First-principles data

When monoclinic Ba2La2O2SeS2 in C2/m is calculated with r²SCAN, the highest zone-centre vibration of the computed cell is 522.8 cm⁻¹ and the energy of mixing from Ba2La2O2S3 and Ba2La2O2Se3 in the C2/m structure is 19.38 meV/atom.
We ran PBE0 on triclinic PbCd5Te2S4 in P1 and found that its calculated band gap is 2.7 eV.
When trigonal MoGeC2 in P3m1 is calculated with r²SCAN, the volume is 12 Å³ per atom.
When Mg2Ru2O8ClF in Cm is calculated with SevenNet-l3i5 (machine-learned potential), the volume is 18 Å³ per atom.
We ran GGA-PBEsol on tetragonal Sr2AuCoSi2 in P-4m2 (remark: not the ground state; without LO-TO splitting) and found that its top optical phonon is 341 cm⁻¹.
When cubic NiSi2 in Fm-3m is calculated with GGA-PBEsol, the bulk modulus is 156 GPa.
When monoclinic K2Ga2S2TeSe in Pm is calculated with GGA-PBEsol, the volume is 31 Å³ per atom.
We ran LDA on rhombohedral ordered PbGe0.5Sn0.5 in R-3m and found that its energy of formation is 0.2 eV per atom.